## amorphous InGaZnO4 of low density (5.53 g/cm³), In atom (bonded to 4 O; to 5 O without the defect; 2.47 Å from the defect) at an O vacancy holding one H (charge -1; as H on metal; the missing O was bonded to 1 In, 2 Ga and 1 Zn; nearest metals Ga at 1.8 Å, In at 2.5 Å, Ga at 2.5 Å, Zn at 2.7 Å and Zn at 2.9 Å)
DFT (r2SCAN) results
remark: not checked against measurements; a learned potential made the glass; it may ionize in a larger cell; metals trap two of the electrons, and in HSE06 such forms are almost never as stable as charge +1; includes a lasting rearrangement of the glass; without the cell's charged background, about 0.2 eV higher per unit of positive charge; with the core hole its sign may differ
initial-state In 1s core-level binding energy shift relative to the In average in the defect-free film: 0.24 eV
initial-state In 1s core-level shift (CLS) from the same atom's binding energy in the pristine structure: 0.37 eV